Hf$_{3}$Pd$_{3}$Al$_{2}$ (P6$_{3}$/mcm, no. 193) by r2SCAN → nearest-neighbour spacing d(Al–Al) 2.61 Å, nearest-neighbour Pd–Al distance 2.72 Å, nearest-neighbour Hf–Pd distance 2.73 Å
Mg$_{4}$NiZn$_{3}$ (P4/mmm, no. 123) by r2SCAN → nearest-neighbour Mg–Ni distance 2.65 Å, nearest-neighbour Mg–Zn distance 2.78 Å
DyNi3Al9 (R32) by r2SCAN → nearest-neighbour Ni–Al distance 2.31 Å, nearest-neighbour Dy–Al distance 2.97 Å
C$_{3}$H$_{9}$Cl$_{2}$PPt (P2$_{1}$/c, no. 14) by r2SCAN+rVV10 → nearest-neighbour C–H distance 1.09 Å, nearest-neighbour C–P distance 1.80 Å, nearest-neighbour Pt–P distance 2.20 Å, nearest-neighbour Pt–Cl distance 2.30 Å
Ac$_{3}$MoO$_{6}$Cl$_{3}$ (P6$_{3}$/m, no. 176) by r2SCAN → nearest-neighbour Mo–O distance 1.93 Å, nearest-neighbour Ac–O distance 2.52 Å, nearest-neighbour Ac–Cl distance 3.05 Å
WPd12Zn3 (P4/mmm) by r2SCAN → nearest-neighbour Pd–Zn distance 2.70 Å, nearest-neighbour spacing d(Pd–Pd) 2.71 Å, nearest-neighbour W–Pd distance 2.71 Å
Tl$_{2}$ZnGeCl$_{6}$ (R$\bar{3}$, no. 148) by r2SCAN+rVV10 → nearest-neighbour Zn–Cl distance 2.44 Å, nearest-neighbour Ge–Cl distance 2.61 Å, nearest-neighbour Tl–Cl distance 3.23 Å
La$_{2}$GeTe (Pmmn, no. 59) by r2SCAN+rVV10 → nearest-neighbour La–Ge distance 3.03 Å, nearest-neighbour La–Te distance 3.20 Å
Ca$_{2}$RhSb$_{2}$ (C2/m, no. 12) by r2SCAN+rVV10 → nearest-neighbour Rh–Sb distance 2.61 Å, nearest-neighbour Ca–Sb distance 3.16 Å
LaMn$_{3}$Si$_{2}$ (C2/m, no. 12) by r2SCAN → nearest-neighbour spacing d(Si–Si) 2.43 Å, nearest-neighbour Mn–Si distance 2.48 Å, nearest-neighbour La–Si distance 3.14 Å
Ca$_{6}$Sn$_{2}$Ge (P$\bar{6}$2m, no. 189) by r2SCAN → nearest-neighbour Ca–Ge distance 3.11 Å, nearest-neighbour Ca–Sn distance 3.16 Å
K$_{3}$LiNp$_{2}$O$_{6}$ (C2/m, no. 12) by r2SCAN → nearest-neighbour Np–O distance 2.26 Å, nearest-neighbour Li–O distance 2.41 Å, nearest-neighbour K–O distance 2.68 Å
Ba$_{3}$Ca$_{3}$As$_{2}$P$_{4}$ (P$\bar{6}$2m, no. 189) by r2SCAN+rVV10 → nearest-neighbour spacing d(P–P) 2.24 Å, nearest-neighbour spacing d(As–As) 2.60 Å, nearest-neighbour Ca–P distance 2.97 Å, nearest-neighbour Ba–As distance 3.24 Å
Na2MgSiSe4 (I-4) by r2SCAN+rVV10 → nearest-neighbour Si–Se distance 2.28 Å, nearest-neighbour Mg–Se distance 2.55 Å, nearest-neighbour Na–Se distance 2.80 Å
Sr$_{2}$PdSn$_{3}$ (Cm, no. 8) by r2SCAN → nearest-neighbour Pd–Sn distance 2.70 Å, nearest-neighbour Sr–Pd distance 3.32 Å, nearest-neighbour Sr–Sn distance 3.36 Å
GdPtSn (Pnma) by r2SCAN → nearest-neighbour Pt–Sn distance 2.69 Å, nearest-neighbour Gd–Pt distance 3.04 Å